Simulation summary

orthorhombic SrO2 (strontium peroxide) (space group #71) (-1% uniaxial strain along [100]) was studied in r2SCAN, where its total energy per atom referenced to zero strain equals 0.411 meV atom⁻¹ and its uniaxial stress σ (positive in tension) equals -0.833 GPa.